Calculated properties

Formula & System & Functional & Remark & Result \\
\hline
reaction Rh(hfac)* + O* → Rh(CF3C(O)CC(CF3)O)* + OH* on Rh(211) & hfac: hexafluoroacetylacetonate & harmonic transition-state theory on optB88-vdW//rev-vdW-DF2 & the same calculation in rev-vdW-DF2 missed its lab check on barriers & log10 of the forward rate constant in s⁻¹ (200 °C, per site at unit coverages) -7.0; log10 of the forward rate constant in s⁻¹ (300 °C, per site at unit coverages) -3.5; log10 of the forward rate constant in s⁻¹ (400 °C, per site at unit coverages) -1.0; log10 of the backward rate constant in s⁻¹ (300 °C, per site at unit coverages) -4.7 \\
surface reaction Al(CH$_3$CH(CH$_2$)CH$_3$)3Cl(ads) → Al(CH$_3$CH(CH$_2$)CH$_3$)2Cl(ads) + CH$_3$CH(CH$_2$)CH$_3$(ads) on RhAl(110) with mixed Al/Rh termination & - & harmonic transition-state theory on optB88-vdW//rev-vdW-DF2 & the same calculation in rev-vdW-DF2 missed its lab check on barriers & log10 of the forward rate constant in s⁻¹ (200 °C) 9.2; log10 of the forward rate constant in s⁻¹ (300 °C) 9.9; log10 of the forward rate constant in s⁻¹ (400 °C) 10.4 \\
reaction Ru(acac)* + H* → Ru* + Hacac* on Ru(10-15) & Hacac: acetylacetone (enol), acac: acetylacetonate & harmonic transition-state theory on optB88-vdW//rev-vdW-DF2 & the same calculation in rev-vdW-DF2 missed its lab check on barriers; the saddle is only one stage's, and another may be higher; DFT didn't follow the whole path & log10 of the forward rate constant in s⁻¹ (200 °C, per site at unit coverages) -4.5; log10 of the forward rate constant in s⁻¹ (300 °C, per site at unit coverages) -1.4; log10 of the forward rate constant in s⁻¹ (400 °C, per site at unit coverages) 0.8; log10 of the backward rate constant in s⁻¹ (300 °C, per site at unit coverages) 4.6 \\
SiClF$_2$(ads) → SiF$_2$(ads) + Cl(ads) on NiSi(111) with mixed Ni/Si termination & - & harmonic transition-state theory on r²SCAN+rVV10//rev-vdW-DF2 & the same calculation in rev-vdW-DF2 missed its lab check on barriers & log10 of the forward rate constant in s⁻¹ (200 °C) 10.0; log10 of the forward rate constant in s⁻¹ (300 °C) 10.5; log10 of the forward rate constant in s⁻¹ (400 °C) 10.9; log10 of the backward rate constant in s⁻¹ (300 °C, per site at unit coverages) 5.8 \\
breakdown of Ti(HF)(NH)F already adsorbed on N/Ti-terminated TiN(100) into Ti(NH)F* and HF* & - & harmonic transition-state theory on r²SCAN+rVV10//rev-vdW-DF2 & the same calculation in rev-vdW-DF2 missed its lab check on barriers; freeing the products takes more than this barrier; a reactant or product has no intact minimum & log10 of the forward rate constant in s⁻¹ (200 °C) 10.1; log10 of the forward rate constant in s⁻¹ (300 °C) 10.6; log10 of the forward rate constant in s⁻¹ (400 °C) 11.0 \\
AlBrI$_3$_ad → AlBrI$_2$_ad + I_ad on Al-terminated γ-TiAl (110) & - & harmonic transition-state theory on RPBE//rev-vdW-DF2 & - & log10 of the forward rate constant in s⁻¹ (200 °C) 12.2; log10 of the forward rate constant in s⁻¹ (300 °C) 12.2; log10 of the forward rate constant in s⁻¹ (400 °C) 12.2; log10 of the backward rate constant in s⁻¹ (300 °C, per site at unit coverages) 2.7 \\
loss of one O atom from adsorbed MoOCl$_3$ to the surface, forming MoCl$_3$* and O*, on Si-terminated MoSi$_2$(112) in the tetragonal phase & - & harmonic transition-state theory on r²SCAN+rVV10//rev-vdW-DF2 & the same calculation in rev-vdW-DF2 missed its lab check on barriers; the saddle has no imaginary mode on a rigid slab; it probably has a faster way to split & log10 of the forward rate constant in s⁻¹ (200 °C) 5.3; log10 of the forward rate constant in s⁻¹ (300 °C) 6.6; log10 of the forward rate constant in s⁻¹ (400 °C) 7.6; log10 of the backward rate constant in s⁻¹ (300 °C, per site at unit coverages) -3.5; log10 of the reaction probability per collision from the gas (300 °C) 0.0 \\
dissociation of adsorbed SiHF into adsorbed SiH and an adsorbed F atom on Si-terminated MnP-type RhSi(011) (axes b < a < c) & - & harmonic transition-state theory on RPBE//rev-vdW-DF2 & - & log10 of the forward rate constant in s⁻¹ (200 °C) 7.2; log10 of the forward rate constant in s⁻¹ (300 °C) 8.1; log10 of the forward rate constant in s⁻¹ (400 °C) 8.8; log10 of the backward rate constant in s⁻¹ (300 °C, per site at unit coverages) 6.5 \\
fragmentation of surface-bound Al(CH$_3$CH(CH$_2$)CH$_3$)3F into Al(CH$_3$CH(CH$_2$)CH$_3$)2F and CH$_3$CH(CH$_2$)CH$_3$ adsorbates on the aluminum-terminated (110) face of Al$_3$Ti & - & harmonic transition-state theory on RPBE//rev-vdW-DF2 & an earlier saddle may be higher; only an estimate, as no saddle converged & log10 of the forward rate constant in s⁻¹ (200 °C) 9.4; log10 of the forward rate constant in s⁻¹ (300 °C) 10.1; log10 of the forward rate constant in s⁻¹ (400 °C) 10.6; log10 of the backward rate constant in s⁻¹ (300 °C, per site at unit coverages) 8.0 \\
Al(CH$_3$)BrCl(ads) → Al(CH$_3$)Br(ads) + Cl(ads) on Al$_3$Sc(111) with mixed Al/Sc termination & - & harmonic transition-state theory on RPBE//rev-vdW-DF2 & - & log10 of the forward rate constant in s⁻¹ (200 °C) 10.5; log10 of the forward rate constant in s⁻¹ (300 °C) 10.8; log10 of the forward rate constant in s⁻¹ (400 °C) 11.1; log10 of the backward rate constant in s⁻¹ (300 °C, per site at unit coverages) 9.4; log10 of the reaction probability per collision from the gas (300 °C) 0.0 \\
the reaction AlHCl2* → AlCl2* + H* on W(110) & - & harmonic transition-state theory on r²SCAN+rVV10//rev-vdW-DF2 & the same calculation in rev-vdW-DF2 missed its lab check on barriers & log10 of the forward rate constant in s⁻¹ (200 °C) 11.7; log10 of the forward rate constant in s⁻¹ (300 °C) 11.9; log10 of the forward rate constant in s⁻¹ (400 °C) 12.1; log10 of the reaction probability per collision from the gas (300 °C) 0.0 \\
the reaction ring-C5* → CCCCC* on Ir(111) & ring-C5: a ring of bare carbon atoms & harmonic transition-state theory on optB88-vdW//rev-vdW-DF2 & the same calculation in rev-vdW-DF2 missed its lab check on barriers & log10 of the forward rate constant in s⁻¹ (200 °C) 11.5; log10 of the forward rate constant in s⁻¹ (300 °C) 11.8; log10 of the forward rate constant in s⁻¹ (400 °C) 12.0; log10 of the backward rate constant in s⁻¹ (300 °C) -3.7 \\
SiClN(CH$_3$)$_2$(ads) → SiN(CH$_3$)$_2$(ads) + Cl(ads) on CoSi(100) with mixed Co/Si termination & - & harmonic transition-state theory on rev-vdW-DF2 & this method missed its lab check on barriers; the saddle has no imaginary mode on a rigid slab; an earlier saddle may be higher & log10 of the forward rate constant in s⁻¹ (200 °C) 9.3; log10 of the forward rate constant in s⁻¹ (300 °C) 10.1; log10 of the forward rate constant in s⁻¹ (400 °C) 10.6 \\
the reaction Co(CH2CHCH2)(CO)2* → Co(CO)2* + CH2CHCH2* on Al/Co-terminated CoAl(110) & - & harmonic transition-state theory on optB88-vdW//rev-vdW-DF2 & the same calculation in rev-vdW-DF2 missed its lab check on barriers; no saddle was found on the path & log10 of the forward rate constant in s⁻¹ (200 °C) 4.7; log10 of the forward rate constant in s⁻¹ (300 °C) 6.3; log10 of the forward rate constant in s⁻¹ (400 °C) 7.5; log10 of the backward rate constant in s⁻¹ (300 °C, per site at unit coverages) 5.2 \\
reaction CH$_3$C(O)$_2$CHC(CH$_3$)O* + O* → CH$_3$C(O)$_2$CHC(CH$_2$)O* + OH* on the Mo(110) surface & - & harmonic transition-state theory on RPBE//rev-vdW-DF2 & the barrier may be too low, as DFT didn't follow the whole path & log10 of the forward rate constant in s⁻¹ (200 °C, per site at unit coverages) -0.2; log10 of the forward rate constant in s⁻¹ (300 °C, per site at unit coverages) 2.1; log10 of the forward rate constant in s⁻¹ (400 °C, per site at unit coverages) 3.6; log10 of the backward rate constant in s⁻¹ (300 °C, per site at unit coverages) 8.3 \\
the reaction N2O* → N2* + O* on Co(0001) & - & harmonic transition-state theory on optB88-vdW//rev-vdW-DF2 & the same calculation in rev-vdW-DF2 missed its lab check on barriers & log10 of the forward rate constant in s⁻¹ (200 °C) 12.1; log10 of the forward rate constant in s⁻¹ (300 °C) 12.2; log10 of the forward rate constant in s⁻¹ (400 °C) 12.2; log10 of the backward rate constant in s⁻¹ (300 °C, per site at unit coverages) -13.9; log10 of the reaction probability per collision from the gas (300 °C) 0.0 \\
dissociation step *CHC(O)O → *CO$_2$ + *CH on the (111) facet of Cu & - & harmonic transition-state theory on optB88-vdW//rev-vdW-DF2 & the same calculation in rev-vdW-DF2 missed its lab check on barriers & log10 of the forward rate constant in s⁻¹ (200 °C) 6.1; log10 of the forward rate constant in s⁻¹ (300 °C) 7.4; log10 of the forward rate constant in s⁻¹ (400 °C) 8.3; log10 of the backward rate constant in s⁻¹ (300 °C, per site at unit coverages) 5.0 \\
the reaction RuF2* + H* → RuF* + HF* on Al-terminated RuAl(100) & - & harmonic transition-state theory on optB88-vdW//rev-vdW-DF2 & the same calculation in rev-vdW-DF2 missed its lab check on barriers; only an estimate, as no saddle converged & log10 of the forward rate constant in s⁻¹ (200 °C, per site at unit coverages) -5.0; log10 of the forward rate constant in s⁻¹ (300 °C, per site at unit coverages) -1.7; log10 of the forward rate constant in s⁻¹ (400 °C, per site at unit coverages) 0.7; log10 of the backward rate constant in s⁻¹ (300 °C, per site at unit coverages) 11.7 \\
the reaction MoO(HCl)(NH)Cl* → MoO(NH)Cl* + HCl* on Mo/N-terminated β-Mo2N(001) & - & harmonic transition-state theory on r²SCAN+rVV10//rev-vdW-DF2 & the same calculation in rev-vdW-DF2 missed its lab check on barriers & log10 of the forward rate constant in s⁻¹ (200 °C) 11.2; log10 of the forward rate constant in s⁻¹ (300 °C) 11.5; log10 of the forward rate constant in s⁻¹ (400 °C) 11.7; log10 of the backward rate constant in s⁻¹ (300 °C, per site at unit coverages) 10.7 \\
formation of NH$_2$* and OH* from NH$_3$* and O* on Ni-terminated δ-Ni$_2$Si(100), axes chosen so that b < a < c & - & harmonic transition-state theory on r²SCAN+rVV10//rev-vdW-DF2 & the same calculation in rev-vdW-DF2 missed its lab check on barriers & log10 of the forward rate constant in s⁻¹ (200 °C, per site at unit coverages) 4.5; log10 of the forward rate constant in s⁻¹ (300 °C, per site at unit coverages) 5.7; log10 of the forward rate constant in s⁻¹ (400 °C, per site at unit coverages) 6.6; log10 of the backward rate constant in s⁻¹ (300 °C, per site at unit coverages) 6.6 \\
reaction Al(iPr-amd)I2* → Al(iPr-amd)I* + I* on Al-terminated θ-CuAl2(001) & iPr-amd: N,N'-diisopropylacetamidinate & harmonic transition-state theory on rev-vdW-DF2 & this method missed its lab check on barriers & log10 of the forward rate constant in s⁻¹ (200 °C) 11.4; log10 of the forward rate constant in s⁻¹ (300 °C) 11.6; log10 of the forward rate constant in s⁻¹ (400 °C) 11.7; log10 of the backward rate constant in s⁻¹ (300 °C, per site at unit coverages) 8.1; log10 of the reaction probability per collision from the gas (300 °C) 0.0 \\
reaction Ni(CH2CHCH2)(Cp)* → Ni(cyclo[CCHCHCHCH])(CH2CHCH2)* + H* on Al/Ni-terminated NiAl(110) precovered with 3.2 I per nm² & simulation cell of 0.94 nm² in the surface plane & harmonic transition-state theory on RPBE//rev-vdW-DF2 & the reactant is unbound in this method, so this means little & log10 of the forward rate constant in s⁻¹ (200 °C) -1.3; log10 of the forward rate constant in s⁻¹ (300 °C) 1.0; log10 of the forward rate constant in s⁻¹ (400 °C) 2.7 \\
dissociation of adsorbed Al(C$_2$H$_5$)$_3$I into Al(C$_2$H$_5$)$_3$* and I* on Al-terminated Al$_3$Ta(110) & - & harmonic transition-state theory on r²SCAN+rVV10//rev-vdW-DF2 & the same calculation in rev-vdW-DF2 missed its lab check on barriers; only an estimate, as no saddle converged & log10 of the forward rate constant in s⁻¹ (200 °C) 9.1; log10 of the forward rate constant in s⁻¹ (300 °C) 9.8; log10 of the forward rate constant in s⁻¹ (400 °C) 10.3; log10 of the backward rate constant in s⁻¹ (300 °C, per site at unit coverages) 5.6 \\
CHNH$_2$(a) → NH$_2$(a) + CH(a) at the Si-terminated Mo$_3$Si(110) surface & - & harmonic transition-state theory on rev-vdW-DF2 & this method missed its lab check on barriers & log10 of the forward rate constant in s⁻¹ (200 °C) 4.0; log10 of the forward rate constant in s⁻¹ (300 °C) 5.8; log10 of the forward rate constant in s⁻¹ (400 °C) 7.0; log10 of the backward rate constant in s⁻¹ (300 °C, per site at unit coverages) 1.0 \\
reaction Ni(tmeda)* + O* → Ni(CH3N(CH3)CH2CHN(CH3)CH3)* + OH* on Ni(111) & tmeda: tetramethylethylenediamine & harmonic transition-state theory on optB88-vdW//rev-vdW-DF2 & the same calculation in rev-vdW-DF2 missed its lab check on barriers; a lower minimum lies just before the saddle & log10 of the forward rate constant in s⁻¹ (200 °C, per site at unit coverages) -4.2; log10 of the forward rate constant in s⁻¹ (300 °C, per site at unit coverages) -1.2; log10 of the forward rate constant in s⁻¹ (400 °C, per site at unit coverages) 1.0 \\
reaction H2O* → OH* + H* on Si-terminated CoSi2(111) precovered with 5.4 SiCl per nm² & simulation cell of 1.12 nm² in the surface plane & harmonic transition-state theory on r²SCAN+rVV10//rev-vdW-DF2 & the same calculation in rev-vdW-DF2 missed its lab check on clean surfaces' barriers & log10 of the forward rate constant in s⁻¹ (200 °C) 10.6; log10 of the forward rate constant in s⁻¹ (300 °C) 11.0; log10 of the forward rate constant in s⁻¹ (400 °C) 11.3; log10 of the backward rate constant in s⁻¹ (300 °C, per site at unit coverages) 4.3 \\
reaction HBr* → Br* + H* on Si-terminated ZrSi2(021) (axes c < a < b) & - & harmonic transition-state theory on optB88-vdW//rev-vdW-DF2 & the same calculation in rev-vdW-DF2 missed its lab check on barriers; the saddle is mainly another motion than the bond's breaking & log10 of the forward rate constant in s⁻¹ (200 °C) 12.2; log10 of the forward rate constant in s⁻¹ (300 °C) 12.4; log10 of the forward rate constant in s⁻¹ (400 °C) 12.5; log10 of the backward rate constant in s⁻¹ (300 °C, per site at unit coverages) -4.5; log10 of the reaction probability per collision from the gas (300 °C) -0.2 \\
reaction Ti(CH3)Cl3* + Si* → Ti(CH3)Cl2* + SiCl* on Si-terminated C54-TiSi2(111) & - & harmonic transition-state theory on r²SCAN+rVV10//rev-vdW-DF2 & the same calculation in rev-vdW-DF2 missed its lab check on barriers; the surface itself rearranges; the barrier may be too low, as DFT didn't follow the whole path & log10 of the forward rate constant in s⁻¹ (200 °C, per site at unit coverages) 6.8; log10 of the forward rate constant in s⁻¹ (300 °C, per site at unit coverages) 7.8; log10 of the forward rate constant in s⁻¹ (400 °C, per site at unit coverages) 8.4 \\
the reaction SiCl2F2* → SiCl2F* + F* on Si-terminated NbSi2(10-12) & - & harmonic transition-state theory on rev-vdW-DF2 & this method missed its lab check on barriers & log10 of the forward rate constant in s⁻¹ (200 °C) 2.9; log10 of the forward rate constant in s⁻¹ (300 °C) 4.5; log10 of the forward rate constant in s⁻¹ (400 °C) 5.6; log10 of the backward rate constant in s⁻¹ (300 °C, per site at unit coverages) 0.6; log10 of the reaction probability per collision from the gas (300 °C) -9.1 \\